r2SCAN+D4 run on YCuS2 (space group P21/c, No. 14) finished: calculated energy band gap = 1.54 eV
optB86b-vdW run on Pt2SeI2 (space group I-4m2, No. 119) finished: calculated energy band gap = 0.08 eV